| crystal | system | theory | remark | result |
|---|---|---|---|---|
| Si (001) (2×1 phase, H-capped elsewhere) | band of the scissor of AsH2 bonded to Ge (one mode per cell) at the reacting site after the step AsH3(g) → AsH2* + H* (at the two atoms of one dimer (bare Ge and bare Ge)), 2.4 nm² cell | DFT (PBEsol) | the product may have lower forms | band position (harmonic approximation) 934 cm^-1 |
| amorphous SiO<sub>2</sub> with a surface OH density of 4.1 nm⁻² | band of the antisymmetric C-H stretch of CH3 bonded to Si (4 modes per cell) at the reacting site after the step O-H* + SiMe3(NMe2) → O-SiMe2(NMe2)* + CH4, 1.5 nm² cell | DFT (PBEsol) | such values missed their lab check in r2SCAN+rVV10; one small patch, and a learned potential made the glass; the product may have lower forms | mean harmonic wavenumber weighted by IR intensity 3036 cm^-1 |